r²SCAN predicts that ordered Mg0.25Zn0.75O in No. 8 has an electrons per atom (filled shells, Zn 3d) of 9.9, a band centre from the valence band top (filled shells, Zn 3d) of -4.43 eV, an electrons per atom (filled shells, O 2p) of 5.4 and a band centre from the valence band top (filled shells, O 2p) of -2.74 eV. r²SCAN gives Y3RhAg in No. 12 an electrons per atom (filled shells, Y 4d) of 2.0, a band centre from the Fermi level (filled shells, Y 4d) of -1.80 eV, an electrons per atom (filled shells, Rh 4d) of 8.4, a band centre from the Fermi level (filled shells, Rh 4d) of -2.85 eV, an electrons per atom (filled shells, Ag 4d) of 9.7 and a band centre from the Fermi level (filled shells, Ag 4d) of -5.06 eV. r²SCAN predicts that Mg3Rh5 in No. 65 has an electrons per atom (filled shells, Rh 4d) of 8.5 and a band centre from the Fermi level (filled shells, Rh 4d) of -2.35 eV. r²SCAN gives Hf2NiPt5 in Pbam an electrons per atom (filled shells, Hf 5d) of 2.9, a band centre from the Fermi level (filled shells, Hf 5d) of -4.59 eV, an electrons per atom (filled shells, Ni 3d) of 8.9, a band centre from the Fermi level (filled shells, Ni 3d) of -2.22 eV, an electrons per atom (filled shells, Pt 5d) of 8.9 and a band centre from the Fermi level (filled shells, Pt 5d) of -4.54 eV. r²SCAN predicts that LaBi2O4Cl in No. 123 has an electrons per atom (filled shells, La 5d) of 1.1, a band centre from the valence band top (filled shells, La 5d) of -2.46 eV, an electrons per atom (filled shells, La 4f) of 0.2, a band centre from the valence band top (filled shells, La 4f) of -1.22 eV, an electrons per atom (filled shells, Bi 6s) of 1.7 and a band centre from the valence band top (filled shells, Bi 6s) of -8.13 eV. r²SCAN predicts that Y2RuCu3Ga4 in No. 115 has an electrons per atom (filled shells, Ga 4s) of 1.2, a band centre from the Fermi level (filled shells, Ga 4s) of -6.78 eV, an electrons per atom (filled shells, Ga 4p) of 2.5 and a band centre from the Fermi level (filled shells, Ga 4p) of -2.92 eV. r²SCAN gives ZrIrSb in No. 216 an electrons per atom (filled shells, Sb 5p) of 3.5 and a band centre from the valence band top (filled shells, Sb 5p) of -3.48 eV. r²SCAN gives CuCoIrS4 in No. 74 an electrons per atom (filled shells, Cu 3d) of 9.6, a band centre from the Fermi level (filled shells, Cu 3d) of -2.52 eV, an electrons per atom (filled shells, Co 3d) of 7.6, a band centre from the Fermi level (filled shells, Co 3d) of -1.85 eV, an electrons per atom (filled shells, Ir 5d) of 7.5 and a band centre from the Fermi level (filled shells, Ir 5d) of -3.08 eV. r²SCAN+U+rVV10 gives KAg2CrCl6 in No. 146 an electrons per atom (filled shells, K 3p) of 6.0, a band centre from the valence band top (filled shells, K 3p) of -12.44 eV, an electrons per atom (filled shells, Ag 4d) of 9.9, a band centre from the valence band top (filled shells, Ag 4d) of -1.86 eV, an electrons per atom (filled shells, Cr 3d) of 4.4 and a band centre from the valence band top (filled shells, Cr 3d) of -2.99 eV. r²SCAN+U+rVV10 predicts that C6H12N2NiO6 in No. 4 has an electrons per atom (filled shells, C 2p) of 2.4, a band centre from the valence band top (filled shells, C 2p) of -5.95 eV, an electrons per atom (filled shells, O 2p) of 4.8 and a band centre from the valence band top (filled shells, O 2p) of -4.01 eV. r²SCAN gives PbTiSiO5 in No. 15 an electrons per atom (filled shells, Pb 6s) of 1.9, a band centre from the valence band top (filled shells, Pb 6s) of -5.26 eV, an electrons per atom (filled shells, Pb 6p) of 0.8, a band centre from the valence band top (filled shells, Pb 6p) of -3.92 eV, an electrons per atom (filled shells, Ti 3d) of 1.9 and a band centre from the valence band top (filled shells, Ti 3d) of -4.01 eV. r²SCAN gives ordered ZrGa0.5Al1.5 in No. 166 an electrons per atom (filled shells, Zr 4d) of 3.2, a band centre from the Fermi level (filled shells, Zr 4d) of -1.79 eV, an electrons per atom (filled shells, Ga 4s) of 1.0, a band centre from the Fermi level (filled shells, Ga 4s) of -7.42 eV, an electrons per atom (filled shells, Ga 4p) of 2.4 and a band centre from the Fermi level (filled shells, Ga 4p) of -3.87 eV. r²SCAN+rVV10 predicts that InSn2Sb in No. 122 has an electrons per atom (filled shells, Sn 5p) of 2.5, a band centre from the Fermi level (filled shells, Sn 5p) of -3.00 eV, an electrons per atom (filled shells, Sb 5s) of 1.6, a band centre from the Fermi level (filled shells, Sb 5s) of -10.05 eV, an electrons per atom (filled shells, Sb 5p) of 3.3 and a band centre from the Fermi level (filled shells, Sb 5p) of -3.38 eV. r²SCAN gives IrZnSn in No. 129 an electrons per atom (filled shells, Ir 5d) of 8.3, a band centre from the Fermi level (filled shells, Ir 5d) of -2.99 eV, an electrons per atom (filled shells, Zn 3d) of 10, a band centre from the Fermi level (filled shells, Zn 3d) of -7.42 eV, an electrons per atom (filled shells, Sn 5s) of 1.6 and a band centre from the Fermi level (filled shells, Sn 5s) of -7.58 eV. r²SCAN+U predicts that Fe3Cr2P6TeO24 in R3 has an electrons per atom (filled shells, Fe 3d) of 5.8, a band centre from the valence band top (filled shells, Fe 3d) of -6.17 eV, an electrons per atom (filled shells, Cr 3d) of 4.0, a band centre from the valence band top (filled shells, Cr 3d) of -4.34 eV, an electrons per atom (filled shells, P 3p) of 1.0 and a band centre from the valence band top (filled shells, P 3p) of -7.13 eV. r²SCAN predicts that Ta4AuC3 in No. 194 has an electrons per atom (filled shells, Ta 5d) of 3.8, a band centre from the Fermi level (filled shells, Ta 5d) of -4.25 eV, an electrons per atom (filled shells, Au 5d) of 9.5, a band centre from the Fermi level (filled shells, Au 5d) of -4.97 eV, an electrons per atom (filled shells, C 2p) of 3.4 and a band centre from the Fermi level (filled shells, C 2p) of -5.11 eV. r²SCAN+rVV10 gives Ba2NiAs2 in C2/m an electrons per atom (filled shells, As 4p) of 4.4 and a band centre from the Fermi level (filled shells, As 4p) of -2.25 eV. r²SCAN predicts that Ni3Pt in No. 25 has an electrons per atom (filled shells, Ni 3d) of 8.8, a band centre from the Fermi level (filled shells, Ni 3d) of -2.13 eV, an electrons per atom (filled shells, Pt 5d) of 9.0 and a band centre from the Fermi level (filled shells, Pt 5d) of -4.19 eV. r²SCAN predicts that Ca6Ag5In in No. 65 has an electrons per atom (filled shells, Ag 4d) of 9.9, a band centre from the Fermi level (filled shells, Ag 4d) of -4.92 eV, an electrons per atom (filled shells, In 5s) of 1.7, a band centre from the Fermi level (filled shells, In 5s) of -5.30 eV, an electrons per atom (filled shells, In 5p) of 3.5 and a band centre from the Fermi level (filled shells, In 5p) of -1.29 eV. r²SCAN+rVV10 predicts that RaSrTe2 in No. 166 has an electrons per atom (filled shells, Te 5s) of 1.9, a band centre from the valence band top (filled shells, Te 5s) of -9.39 eV, an electrons per atom (filled shells, Te 5p) of 5.4 and a band centre from the valence band top (filled shells, Te 5p) of -1.06 eV. r²SCAN predicts that Rb3Nd2TbO6 in C2/m has an electrons per atom (filled shells, O 2p) of 5.0 and a band centre from the valence band top (filled shells, O 2p) of -0.92 eV. r²SCAN gives SrCo2Ga in R-3m an electrons per atom (filled shells, Co 3d) of 7.9, a band centre from the Fermi level (filled shells, Co 3d) of -2.33 eV, an electrons per atom (filled shells, Ga 4s) of 1.4, a band centre from the Fermi level (filled shells, Ga 4s) of -7.02 eV, an electrons per atom (filled shells, Ga 4p) of 3.0 and a band centre from the Fermi level (filled shells, Ga 4p) of -2.73 eV. r²SCAN predicts that Ca2Pt6BP in Pmmn has an electrons per atom (filled shells, Pt 5d) of 9.0, a band centre from the Fermi level (filled shells, Pt 5d) of -3.48 eV, an electrons per atom (filled shells, B 2p) of 2.8, a band centre from the Fermi level (filled shells, B 2p) of -5.07 eV, an electrons per atom (filled shells, P 3p) of 3.6 and a band centre from the Fermi level (filled shells, P 3p) of -5.35 eV. r²SCAN predicts that Fe2IrPt8 in No. 12 has an electrons per atom (filled shells, Fe 3d) of 6.4, a band centre from the Fermi level (filled shells, Fe 3d) of -3.90 eV, an electrons per atom (filled shells, Ir 5d) of 8.0, a band centre from the Fermi level (filled shells, Ir 5d) of -2.94 eV, an electrons per atom (filled shells, Pt 5d) of 9.0 and a band centre from the Fermi level (filled shells, Pt 5d) of -3.62 eV. r²SCAN gives SrTaRuAs2 in I-4m2 an electrons per atom (filled shells, As 4p) of 4.0 and a band centre from the Fermi level (filled shells, As 4p) of -4.06 eV. r²SCAN gives Sr2Mg6Au3 in No. 189 an electrons per atom (filled shells, Au 5d) of 9.9 and a band centre from the Fermi level (filled shells, Au 5d) of -4.92 eV. r²SCAN gives Hf2FeCoRh2Al2 in No. 115 an electrons per atom (filled shells, Hf 5d) of 3.1, a band centre from the Fermi level (filled shells, Hf 5d) of -3.13 eV, an electrons per atom (filled shells, Fe 3d) of 7.0, a band centre from the Fermi level (filled shells, Fe 3d) of -1.61 eV, an electrons per atom (filled shells, Co 3d) of 7.9 and a band centre from the Fermi level (filled shells, Co 3d) of -2.21 eV. r²SCAN gives La2IrPt in No. 164 an electrons per atom (filled shells, Pt 5d) of 8.9 and a band centre from the Fermi level (filled shells, Pt 5d) of -3.53 eV. r²SCAN+rVV10 predicts that C4H14N2O16Se6Zn2 in No. 2 has an electrons per atom (filled shells, C 2p) of 2.9, a band centre from the valence band top (filled shells, C 2p) of -5.26 eV, an electrons per atom (filled shells, Se 4p) of 2.1, a band centre from the valence band top (filled shells, Se 4p) of -4.76 eV, an electrons per atom (filled shells, O 2p) of 4.9 and a band centre from the valence band top (filled shells, O 2p) of -2.75 eV. r²SCAN gives LaCuAs2 in No. 129 an electrons per atom (filled shells, La 5d) of 2.1, an electrons per atom (filled shells, La 4f) of 0.2, a band centre from the Fermi level (filled shells, La 4f) of -1.69 eV, an electrons per atom (filled shells, Cu 3d) of 9.7, a band centre from the Fermi level (filled shells, Cu 3d) of -2.88 eV and an electrons per atom (filled shells, As 4s) of 1.6. r²SCAN+rVV10 gives BiPtTe in P213 an electrons per atom (filled shells, Bi 6s) of 1.9, a band centre from the Fermi level (filled shells, Bi 6s) of -11.30 eV, an electrons per atom (filled shells, Bi 6p) of 3.0, a band centre from the Fermi level (filled shells, Bi 6p) of -3.73 eV, an electrons per atom (filled shells, Pt 5d) of 9.0 and a band centre from the Fermi level (filled shells, Pt 5d) of -3.79 eV. r²SCAN predicts that CdPt3O6 in No. 65 has an electrons per atom (filled shells, Cd 4d) of 9.9, a band centre from the valence band top (filled shells, Cd 4d) of -7.90 eV, an electrons per atom (filled shells, Pt 5d) of 7.9, a band centre from the valence band top (filled shells, Pt 5d) of -4.08 eV, an electrons per atom (filled shells, O 2p) of 4.9 and a band centre from the valence band top (filled shells, O 2p) of -5.30 eV.